DFT results

formula  symmetry  system  theory  remark  result
scission of surface-bound CH3N(C)CH2 into surface-bound CH3NC and CH2 on Cu(111)  -  -  harmonic transition-state theory on RPBE//rev-vdW-DF2  a stray imaginary mode, so a lower structure may lie near  lg(k_fwd/s⁻¹) at 200 °C -0.1; lg(k_fwd/s⁻¹) at 300 °C 2.3; lg(k_fwd/s⁻¹) at 400 °C 4.0; log10 of the reverse rate coefficient in s⁻¹ per surface site at 300 °C, for unit coverages of the reacting species -0.3
Rh2Si  Pnma  randomly placed Si atoms on Rh sites, 6.2 per 100 lattice sites, or 9% of the Rh sites  DFT-PBEsol  the perfect host distorts too  density of states at the Fermi level 0.53 states/(eV atom)
Cl/Si(100)-(2×1) (1 ML, one Cl per dimer atom)  -  C atom (in C11H13Hf; bonded to 3 H and Hf) of reacted HfCp2Me2 (split into C11H13ClHf (with Cl from the slab, with no bond to the surface) and CH3 (on Si)), coverage 0.85 per nm²  r²SCAN+rVV10  other products may be lower  d_C-H 1.09 angstrom; d_C-Hf 2.24 angstrom; height relative to the topmost heavy atom of the surface before adsorption 5.9 angstrom
gaseous Ru(PhEt)  -  name: (ethylbenzene)ruthenium  ωB97X-D3(BJ)  -  vibrational zero-point energy 4.356 eV
gaseous SnMe3(OPh)  -  name: trimethyl(phenoxo)tin  binary-encounter-Bethe (BEB) theory on Hartree-Fock orbitals with an ωB97M-V threshold  not checked against measurements  maximum of the total ionization cross section σ_ion(E) for electron collisions 26.2 Å²; electron kinetic energy at the ionisation cross-section peak (E_peak) 74 eV
InGaZnO4 quenched into the amorphous state at 3 K ps⁻¹  -  O atom (bonded to 1 In and 2 Ga at 1.88 to 2.14 Å), defect-free, quenched sample 5  DFT-r2SCAN  such values missed their lab check; a learned potential made the glass  C_Q(¹⁷O) 3.42 MHz; η_Q 0.52
Sb-doped Ge (Fd-3m, 2.0×10²⁰ cm⁻³, 0.463 at.% substitutional Sb)  -  periodic array of neutral dopants, at the undoped r2SCAN lattice, no spin-orbit coupling, conduction band edge taken at L  DFT-r2SCAN  not checked against measurements  M_rms·V_cell for dopant scattering of electrons (q = 1.11 Å⁻¹, states 0.03 eV from E_c) 16 eV Å³
MeSO3H adsorbed on hydroxylated anatase TiO2(001), with 4.7 terminal OH per nm²  -  coverage 0.78 per nm², intact  r²SCAN+rVV10  the real surface's reconstruction is left out; at best metastable, as a reacted form is lower in r2SCAN+rVV10  net atoms-in-molecules (Bader) charge on the adsorbate -0.01 e; vacuum-level change caused by the adsorbate 0.30 eV
pair of neutral Sn and Hg atoms in vacuum  -  lowest electronic state found, spin-unrestricted  scalar-relativistic r²SCAN  -  number of spin-up minus spin-down electrons with the atoms 2.6 Å apart 2
monoclinic zirconia  P2_1/c  Zr vacancy (VZr), charge -3, spin 1/2, about C1 symmetry, nucleus: O with 4 Zr at 2.18 to 2.30 Å and 1 O at 2.20 Å, 2.2 Å from the atom with the most spin  DD-PBE0 on HSE06 geometries  this charge is never the stable one  isotropic hyperfine parameter a for ¹⁷O -55.4 MHz; ¹⁷O axial hyperfine parameter b with A∥ = a + 2b -34.7 MHz; ¹⁷O quadrupole coupling constant -3.09 MHz; spin density integrated over the atom's Voronoi cell 0.208 electrons
LiF(100)  -  reaction Li* + F* + Sn(acac)2(g) → Li vacancy + Li(acac)(g) + SnF(acac)(g) at a top Li atom (originally bonded to 5 F), 1.18 nm² cell  HSE06-D3(BJ)//r²SCAN+rVV10  r2SCAN+rVV10 missed its lab check on which materials etch  total reaction energy per atom removed 3.23 eV
aqueous-phase scission of the silicon–germanium bond in SiHF2-GeH3 (a molecular model for SiGe) by the F⁻ ion  -  3 further explicit waters, etchant at 1 mol/L, associative path  PBE0-D3(BJ)/SMD//B3LYP-D4  this method missed its lab check; in ωB97M-V/SMD it lies below a neighboring minimum, so is no barrier from that side  Gibbs free energy change ΔG on going from the separated reactants to the second TS (Si–O bond formation) at 25 °C 27.4 kJ mol⁻¹; free energy of TS4 (2 hydrogen transfers) relative to the isolated reactants at 25 °C 12.1 kJ mol⁻¹
5-layer stack of BN in Ab Ca Ac Cb Bc stacking  -  sites lettered from the bottom, anions in capitals  optB86b-vdW  not checked against measurements  lattice constant (fixed at the monolayer value) 2.510 angstrom; E_b per interface 25.45 meV Å⁻²; electrostatic potential jump from the vacuum below to the vacuum above 4.2 mV; out-of-plane polarization P_2D (positive upward) 0.037 pC/m
Nb2AlC MAX phase  P6_3/mmc  averaged over orientations, single crystal with fully diffuse surfaces  RPBE + a Boltzmann size-effect model  not checked against measurements; its bulk resistivity comes from a calculation that missed its lab check  ρ_film (5 nm, 295 K) 50.3 uOhm cm; ρ_film (10 nm, 295 K) 39.6 uOhm cm; ρ_film (20 nm, 295 K) 34.0 uOhm cm; ρ_film (50 nm, 295 K) 30.8 uOhm cm
wurtzite Al0.67Sc0.33N doped with Ca on 6.25% of cation sites and charge-compensated by vacancies on 2.08% of the N sites  -  stress-free, one quasi-random Al29Sc16Ca3N47 cell, single domain  r²SCAN+rVV10  this method missed its lab check  piezoelectric coefficient d33 22.7 pm/V; piezoelectric coefficient d31 -8.5 pm/V; piezoelectric coefficient d15 -3.5 pm/V; piezoelectric strain coefficient d33,f of a laterally clamped film, along c 12.32 pm/V
α-arsenic telluride  C2/m  interstitial Mo atom (Mo_{i})  DFT-HSE06  this charge state isn't settled  minimum Mo–As interatomic distance in charge state +4 2.60 angstrom; minimum Mo–As interatomic distance in charge state +1 2.56 angstrom; minimum Mo–As interatomic distance in charge state 0 2.57 angstrom
MoCl5 on TiN(111) with θ(O) = 1 ML in the next N lattice positions and θ(H) = 1/3 ML on top of the O  -  coverage 1.08 per nm², intact  r²SCAN+rVV10  an idealized termination; a bond of the surface opens  surface deformation energy 2.84 eV; distortion energy of the adsorbate, E_dist,ads 1.68 eV; ΔE_int of the deformed adsorbate and slab -6.79 eV; nonlocal dispersion contribution to the adsorption energy -0.39 eV; adsorption-induced change in zero-point energy 0.01 eV; largest harmonic wavenumber of the adsorbed species 409 1/cm
hybrid organosilica glass (SiCOH) with CH2 substituted for one in four bridging oxygens (simulation cell Si32C16O48H32)  -  reaction Si-O + HCl → Si-Cl + H-O of one molecule with one Si-O bond, at one 1.63 Å bond picked for a low product, with the attacked Si bonded to 3 O and 1 C, and the leaving O to 2 Si at an angle of 148° to the bond  r²SCAN+rVV10  barely checked against measurements; the glass is a bond-switching model; probably about 0.2 eV too low, to judge by coupled cluster on molecules  E_TS (vs. free gas + empty glass) 1.47 eV; activation energy relative to the molecule's lowest-energy state next to the bond 1.64 eV
gaseous Cu(OEt)⁻  -  doublet, anion of: ethoxocopper  ωB97X-D3(BJ)  -  Hirshfeld partial charge on copper -0.35 e; Hirshfeld group charge q(OEt) -0.65 e; Hirshfeld atomic spin population of copper 0.92; Hirshfeld spin population on the ethoxy ligand 0.08
amorphous HfO2 with 6.7 OH per nm²  -  reaction O-H* + O-Hf(NEtMe)3* → (O)2Hf(NEtMe)2* + HNEtMe (later ligand exchange; following O-H* + Hf(NEtMe)4 → O-Hf(NEtMe)3* + HNEtMe; the grafted Hf is bonded to two O and one OH of the surface), 1.19 nm² cell  rev-vdW-DF2//r²SCAN+rVV10  not checked against measurements; one patch of a glass that a learned potential made; other bonds change too  ΔE to the non-interacting products (reaction energy) 0.79 eV; energy of desorption of the gaseous product 1.03 eV
gaseous NiF(acac)  -  name: (acetylacetonato)fluoronickel  r²SCAN-D4//ωB97X-D3(BJ)  not checked against measurements; an electronic state is unsure  vertical ionization energy 8.87 eV
gaseous Rh(OH)2  -  name: dihydroxorhodium  ωB97M-V//ωB97X-D3(BJ)  the doublet is spin-contaminated, so the true gap may differ much  doublet–quartet electronic energy gap (E_D − E_Q) 0.28 eV
A-lanthanum oxide  -  C-on-La substitution (CLa), charge +3, spin 1, about C1 symmetry, nucleus: O with 5 La at 2.58 to 2.81 Å and 3 O at 2.73 to 2.92 Å, 4.26 Å from the atom with the most spin  DFT-HSE06  a lower, rearranged state exists; not fully relaxed  net p-electron spin within the atom's projector augmented-wave sphere 0.702 electrons
freestanding Hf0.5Zr0.5O2 membrane with (101) faces and 8 cation layers, derived from the polar oIII polymorph (Pca2_1)  -  polar axis c, Hf and Zr in alternate planes, with 1 × (F⁻ added on the positive face and O replaced by F on the negative face) per 37 Å² cell  r²SCAN+rVV10  not checked against measurements  layer-averaged bond length for cation layer 1 (layer 1 at the positive polar face) 2.065 angstrom; layer-averaged bond length for cation layer 2 (layer 1 at the positive polar face) 2.161 angstrom; layer-averaged bond length for cation layer 3 (layer 1 at the positive polar face) 2.152 angstrom; layer-averaged bond length for cation layer 4 (layer 1 at the positive polar face) 2.141 angstrom; layer-averaged bond length for cation layer 5 (layer 1 at the positive polar face) 2.138 angstrom; layer-averaged bond length for cation layer 6 (layer 1 at the positive polar face) 2.138 angstrom